Calculated properties

With ωB97M-V//r²SCAN+rVV10, we obtain for B2H6 adsorbed on bare α-quartz SiO2(0001), closed by siloxane bridges (coverage 0.70 per nm², intact) (remark: not checked against measurements) an adsorption energy (negative if bound) of -0.28 eV.